We ran PBEsol+D3 on AgCaAsO4 in I-4 and found that its calculated band gap is 1.57 eV.